compound, space group, theory, result
SrB4N5H, "P21/c, No. 14", DFT-r2SCAN, calculated E_gap 3.3 eV
Na6WN4, P42/nmc, DFT-r2SCAN, formation enthalpy -0.4 eV atom⁻¹